Simulation summary

crystal & space group & case & method & remark & result \\
\hline
cubic Ge & Fd-3m, cubic & tensile loading in the [210] direction, uniaxial stress state & RPBE & - & Cauchy stress at 1% tensile strain 0.96 GPa; Cauchy stress at 2.5% tensile strain 2.31 GPa; Cauchy stress at 5% tensile strain 4.42 GPa; Cauchy stress at 7.5% tensile strain 6.20 GPa; Cauchy stress at 10% tensile strain 7.65 GPa; Cauchy stress at 12.5% tensile strain 8.89 GPa \\
RuSi & Pm-3m & in tension along [111], other stresses relaxed & r²SCAN & past the first instability in r2SCAN & Cauchy stress at 10% tensile strain 16.9 GPa; Cauchy stress at 12.5% tensile strain 19.0 GPa; Cauchy stress at 15% tensile strain 20.3 GPa; Cauchy stress at 17.5% tensile strain 20.9 GPa; Cauchy stress at 20% tensile strain 21.3 GPa; Cauchy stress at 22.5% tensile strain 21.4 GPa \\
cubic CdTe & F-43m, cubic & tensile loading in the [110] direction, uniaxial stress state & PBEsol & - & Cauchy stress at 25% tensile strain 4.58 GPa \\
Ta & Im-3m & under a constant hydrostatic pressure of 8 GPa, in tension along [111], other stresses relaxed, stress and strain counted from the hydrostatic state & RPBE & - & Cauchy stress at 12.5% tensile strain 15.6 GPa; Cauchy stress at 15% tensile strain 18.5 GPa; Cauchy stress at 17.5% tensile strain 21.1 GPa; Cauchy stress at 20% tensile strain 23.6 GPa \\
tetragonal MoSi₂ & I4/mmm, tetragonal & C11b, uniaxial tension along [100] superimposed on a constant 4 GPa hydrostatic pressure, remaining stresses relaxed, stress and strain zeroed at the hydrostatic state & PBEsol & - & Cauchy stress at 1% tensile strain 3.80 GPa; Cauchy stress at 2.5% tensile strain 9.22 GPa; Cauchy stress at 5% tensile strain 17.5 GPa; Cauchy stress at 7.5% tensile strain 24.6 GPa; Cauchy stress at 10% tensile strain 30.6 GPa; Cauchy stress at 12.5% tensile strain 35.6 GPa \\
cubic BAs & F-43m, cubic & tensile loading in the [100] direction, uniaxial stress state & PBEsol & - & Cauchy stress at 15% tensile strain 34.9 GPa; Cauchy stress at 17.5% tensile strain 39.5 GPa; Cauchy stress at 20% tensile strain 43.4 GPa; Cauchy stress at 22.5% tensile strain 46.6 GPa; Cauchy stress at 25% tensile strain 48.7 GPa; Cauchy stress at 27.5% tensile strain 50.0 GPa \\
cubic GaAs & F-43m, cubic & tensile loading in the [210] direction, uniaxial stress state & r²SCAN & - & Cauchy stress at 30% tensile strain 14.3 GPa \\
AlAs & F-43m & in tension along [110], other stresses relaxed & PBEsol & - & Cauchy stress at 1% tensile strain 1.06 GPa; Cauchy stress at 2.5% tensile strain 2.51 GPa; Cauchy stress at 5% tensile strain 4.72 GPa; Cauchy stress at 7.5% tensile strain 6.67 GPa; Cauchy stress at 10% tensile strain 8.38 GPa; Cauchy stress at 12.5% tensile strain 9.80 GPa \\
cubic RuAl & Pm-3m, cubic & tensile loading in the [110] direction, uniaxial stress state & RPBE & past the first instability in r2SCAN & Cauchy stress at 32.5% tensile strain 31.6 GPa \\
Cu & Fm-3m & in tension along [100], other stresses relaxed & RPBE & past the first instability in r2SCAN & Cauchy stress at 25% tensile strain 19.4 GPa; Cauchy stress at 27.5% tensile strain 20.3 GPa; Cauchy stress at 30% tensile strain 21.0 GPa; Cauchy stress at 32.5% tensile strain 21.4 GPa; Cauchy stress at 35% tensile strain 21.6 GPa; Cauchy stress at 37.5% tensile strain 21.6 GPa \\
CoSi2 & Fm-3m & fluorite-type structure, in tension along [100], other stresses relaxed & r²SCAN & run without spin, though a magnetic state lies lower at the highest stress; past the first instability in r2SCAN & Cauchy stress at 30% tensile strain 30.5 GPa; Cauchy stress at 32.5% tensile strain 32.8 GPa; Cauchy stress at 35% tensile strain 34.9 GPa; Cauchy stress at 37.5% tensile strain 36.7 GPa; Cauchy stress at 40% tensile strain 38.2 GPa; Cauchy stress at 42.5% tensile strain 39.5 GPa \\
TaN & P-6m2 & WC-type structure, in tension along [0001], other stresses relaxed & PBEsol & past the first instability in r2SCAN & Cauchy stress at 32.5% tensile strain 118.1 GPa; Cauchy stress at 35% tensile strain 116.6 GPa; Cauchy stress at 37.5% tensile strain 113.7 GPa \\
cubic InP & F-43m, cubic & tensile loading in the [210] direction, uniaxial stress state & r²SCAN & - & Cauchy stress at 27.5% tensile strain 12.0 GPa \\
cubic AuAl₂ & Fm-3m, cubic & C1 (fluorite) structure, fully relaxed tensile deformation in the [100] direction & RPBE & - & Cauchy stress at 15% tensile strain 8.40 GPa \\
cubic Mo & Im-3m, cubic & tensile loading in the [221] direction, uniaxial stress state & RPBE & - & Cauchy stress at 1% tensile strain 2.55 GPa; Cauchy stress at 2.5% tensile strain 6.16 GPa; Cauchy stress at 5% tensile strain 11.5 GPa; Cauchy stress at 7.5% tensile strain 15.9 GPa; Cauchy stress at 10% tensile strain 19.5 GPa; Cauchy stress at 12.5% tensile strain 22.1 GPa \\
hexagonal GaN & P6₃mc, hexagonal & wurtzite, uniaxial strain perpendicular to the (11-20) plane, in-plane lattice parameters fixed & r²SCAN & - & Cauchy stress at 1.2% tensile strain 4.15 GPa; Cauchy stress at 3% tensile strain 10.1 GPa; Cauchy stress at 6% tensile strain 18.8 GPa; Cauchy stress at 9% tensile strain 25.8 GPa; Cauchy stress at 12% tensile strain 31.5 GPa; Cauchy stress at 15% tensile strain 35.9 GPa \\